DFT results

r2SCAN predicts that SrPdH2F [P4/mmm] has a net magnetic moment μ of 0.00 Bohr magnetons per atom.
r2SCAN gives Li4Zn(CN2)C [P-6m2] a net magnetic moment μ of 0.00 Bohr magnetons per atom.
r2SCAN gives NaLiZrF6 [P-31m] a net magnetic moment μ of 0.00 Bohr magnetons per atom.
r2SCAN predicts that NiRhSb [P4/nmm] has a net magnetic moment μ of 0.00 Bohr magnetons per atom.
r2SCAN gives Li3Be3SiAs2 [P-6m2] a net magnetic moment μ of 0.00 Bohr magnetons per atom.
r2SCAN predicts that KMg4InAs4 [I-4m2] has a net magnetic moment μ of 0.00 Bohr magnetons per atom.
r²SCAN+D4 predicts that TaMoSe [P4/nmm] has a net magnetic moment μ of 0.00 Bohr magnetons per atom.
PBE gives LiGeF3 [P6_3mc] a net magnetic moment μ of 0.00 Bohr magnetons per atom.